DFT results

Task: estimate the r2SCAN on HSE06 geometries result for the Ta_Zr–Y_Zr center in monoclinic ZrO2 [P2_1/c] (charge -1, spin 1/2, about C1 symmetry, nucleus: Zr with 7 O at 2.01 to 2.31 Å, 3.93 Å from the atom with the most spin) (remark: hardly checked against measurements for such a metal; the isotropic part lacks core polarization; in a test radical the isotropic part was over 25% off the all-electron value).
Answer: ⁹¹Zr dipolar hyperfine term T (A∥ = a_iso + 2T) 1.22 MHz